DFT results

According to r2SCAN meta-GGA, an Au(Si) center (site 2 of 4) in SiO₂ (P1) (1 in every 8 substituted) has an average distance from the impurity site to the 4 nearest atoms of 2.012 angstrom and a ΔV_atom/V_atom of -6.239 %.
According to HSE06 hybrid DFT, TaRu₃ (P6₃/mmc) has a DOS within ~0.2 eV of EF of 0.744 states/eV per atom.
At the GGA-PBEsol level, a V(In)⁰ center (site 3 of 4) in IrIn₅ (Pmma) (In-rich environment, 24 atoms per supercell) shows a defect formation energy of 0.84 eV.
According to HLE16, a Se(S)⁰ center in a sheet of ZnPSeS₂ (supercell size: 30 atoms) has a conduction band minimum below the vacuum level of 5.07 eV.
According to GGA-PBEsol, Si substituting for Ge in Mn3Fe2Ge3 (P63/mcm) (1 in 12) has a unit-cell edge length a of 6.981 angstrom, a unit-cell parameter c of 4.770 angstrom, an average distance from the impurity site to the 11 nearest atoms of 2.501 angstrom and a ΔV_atom/V_atom of -0.923 %.
At the r2SCAN meta-GGA level, Hf substituting for V (site 1 of 2) in CaZrV2O8 (I-4m2) (1 in 6) shows a net spin magnetisation per cell of 1 Bohr magnetons and a highest spin moment of any atom of 0.113 Bohr magnetons.
At the r²SCAN+D3(BJ)-ATM+SOC level, a neutral Se vacancy (site 1 of 2) in Sc5AsSe4 (Immm) (30-atom cell, from the pure elements) (remark: doubtful: it includes the strain energy of another functional's geometry) shows a defect formation energy of 4.32 eV.
According to HSE06+D3, Sn₃GeSSe₇ (Cm) has a V/N of 25.4 Å3/atom.
At the HISS level, SrCu7O12 (Im-3) shows a DOS within ~0.4 eV of EF of 0.186 states/eV per atom.
According to GGA-PBEsol, a neutral Co vacancy in GdCo2Si2 (I4/mmm) (40-atom cell) has a DOS within ~0.4 eV of EF of 0.612 states/eV per atom, a net spin magnetisation per cell of 0.000 Bohr magnetons and a highest spin moment of any atom of 7.019 Bohr magnetons.
According to LDA+U, TlInCuCl₂Br₂ (Cmcm) has a DOS within ~0.4 eV of EF of 0.445 states/eV per atom.
At the GGA-PBEsol level, a V(Ca)⁰ center in CaAg₂Zn₂ (I4/mmm) (supercell size: 25 atoms) shows a DOS within ~0.4 eV of EF of 0.430 states/eV per atom.
At the HSE06 hybrid DFT level, the (101) RhAuIn₄ surface (P4/mmm) (11.1 Å thick) shows a DOS within ~0.2 eV of EF of 0.419 states/eV per atom.
According to r2SCAN meta-GGA, a V(O)⁰ center (4-fold site) in Ga₂O₃ (P6₃/mmc) (O-rich environment, 40 atoms per supercell) has a defect formation energy of 4.81 eV.
According to GGA-PBEsol, a (010) slab of Ag₂AlF₅ (thickness ≈ 14 Å, indices referred to the ordered cell) has a conduction band minimum below the vacuum level of 5.90 eV.
According to GGA-PBEsol, a v(Rh)⁰ center (site 2 of 3) in V₃Rh₅ (Amm2) (Rh-rich environment, 32 atoms per supercell) has a defect formation energy of 2.82 eV.